Simulation summary

formula & symmetry & system & functional & result \\
\hline
Ga$_2$Br$_2$Cl & P-1, no. 2 & - & r2SCAN+rVV10 & V$_{zz}$(Cl) -14.2 ×10²¹ V/m²; η of the EFG at Cl 0.96; magnitude of e²qQ/h at the Cl site 28.1 MHz; highest zero-field quadrupole resonance frequency of the Cl nuclei 16.1 MHz \\
α-eucryptite (LiAlSiO4) & R3 & - & r2SCAN + SOC & magnitude of the valence-band spin splitting 0.00 meV; spin-splitting energy ΔE (CB) 0.00 meV \\
Ca$_2$GaSn$_4$ & I4/mmm, no. 139 & - & DFT (r2SCAN) & L* value 90; CIELAB a* 0.00; colour coordinate b* 4; CIELAB chroma C* 4 \\
Sr$_3$CaRh$_8$ & R3m, no. 160 & - & DFT (r2SCAN) & saturation magnetisation μ_0M_s 0.12 T; spin polarization at the Fermi level -33 % \\
AgAl & Pmmn, no. 59 & - & DFT (r2SCAN) & product of resistivity and electron mean free path along the least favourable axis 15.4 ×10⁻¹⁶ Ω m² \\
KGaSnTe$_3$ & Cmcm, no. 63 & - & r2SCAN+rVV10 & magnitude of e²qQ/h at the Ga site 21.9 MHz; highest zero-field quadrupole resonance frequency of the Ga nuclei 11.4 MHz; V$_{zz}$(Sn) 0.79 ×10²¹ V/m²; η of the EFG at Sn 0.06 \\
Sr2SnBi2 & P4/mbm & - & r2SCAN+rVV10 & formation energy from the elements -0.73 eV atom⁻¹ \\
Y$_2$Zr$_2$S$_7$ & Imm2, no. 44 & - & DFT (r2SCAN) & volume per atom 19.9 Å³/atom \\
KCr(CO3)(PO4) & P21 & - & r2SCAN+U & hole effective mass along the b axis 1.4 m_0; m$_h$ at 2° to [001] 3.2 m_0; hole effective mass m$_h$* at 2° from the (100) normal 19 m_0 \\
YNi$_2$AsN & Cmcm, no. 63 & - & DFT (r2SCAN) & n(As 4p) per atom summed over filled states 3.8; mean energy of the filled arsenic 4p states measured from the Fermi level -4.99 eV; n(N 2p) per atom summed over filled states 4.2; mean energy of the filled nitrogen 2p states measured from the Fermi level -3.90 eV \\
TiNbCu & P4/nmm, no. 129 & - & DFT (r2SCAN) & mean Bader atomic volume of titanium 11.5 Å³; mean Bader atomic volume of niobium 19.1 Å³; mean Bader atomic volume of copper 15.7 Å³ \\
GaSI & Pca2$_1$, no. 29 & - & r2SCAN+rVV10 shifted to the HSE06 gap & refractive index along the a axis at 589 nm 2.23; refractive index for 589 nm light polarised parallel to the b-axis 2.45; n$_c$(589 nm) 2.29 \\
LiFeP & P4/nmm & - & DFT (r2SCAN) & bulk modulus B 52 GPa \\
Ba$_2$Ni(OH)$_6$ & P2$_1$/c, no. 14 & - & r2SCAN+U & electron effective mass along b 4.0 m_0; m$_e$*[100] 4.7 m_0 \\
La2ThRe2N6 & I4/mmm & - & DFT (r2SCAN) & mean interband ε″ (800–2500 nm) 8.7 \\
La$_2$RuZn$_{16}$ & R3m, no. 160 & - & DFT (r2SCAN) & product of resistivity and electron mean free path along the least favourable axis 25.1 ×10⁻¹⁶ Ω m² \\
RbSnSeS2 & P-1 & 119Sn Mössbauer spectrum & r2SCAN+rVV10 & Sn Mössbauer isomer shift with respect to CaSnO$_3$ or SnO$_2$ 1.34 mm/s; quadrupole splitting (QS) at the Sn site 0.48 mm/s; V$_{zz}$(Sn) -5.64 ×10²¹ V/m²; η of the EFG at Sn 0.39 \\
Na3Tl3CoO8 & R-3m & - & r2SCAN shifted to the HSE06 gap & long-wavelength limit of the optical refractive index n$_∞$ 2.20; electronic part of the relative permittivity (ε$_{el}$) 4.83; refractive index at 589 nm 2.35; long-wavelength birefringence 0.289; Δn at 589 nm 0.364; lowest photon energy with direct absorption coefficient α$_{dir}$ ≥ 1 μm⁻¹ 2.54 eV \\
La$_2$YCoSn & P4/mmm, no. 123 & - & DFT (r2SCAN) & d$_{NN}$(La–Co) 2.54 Å; d$_{NN}$(Y–Co) 2.74 Å; d$_{NN}$(Y–Sn) 3.59 Å \\
Sr$_2$Pd$_3$Sn & R-3m, no. 166 & - & DFT (r2SCAN) & real part of the dielectric constant at a wavelength of 633 nm -6.7; imaginary part of the relative permittivity at 633 nm 12 \\
NaLi$_2$Cl$_3$ & I4/mmm, no. 139 & - & DFT (r2SCAN) & average Bader charge of Na 0.87 e; average Bader charge of Li 0.92 e; average Bader charge of Cl -0.90 e \\
ScNbFe & Amm2, no. 38 & - & DFT (r2SCAN) & smallest iron–iron separation d$_{min}$ 2.45 Å; d$_{NN}$(Nb–Fe) 2.58 Å; d$_{NN}$(Sc–Fe) 2.91 Å; smallest scandium–scandium separation d$_{min}$ 2.98 Å \\
La3Ru2B2N3 & I4/mmm & - & DFT (r2SCAN) & electronic density of states at the Fermi level N(E$_F$) 0.34 per eV per atom \\
NaCaTiTaO$_6$ & Pc, no. 7 & - & r2SCAN + SOC & magnitude of the valence-band spin splitting 7 meV; spin-splitting energy ΔE (CB) 12 meV; conduction-band spin-splitting coefficient α 0.26 eV Å \\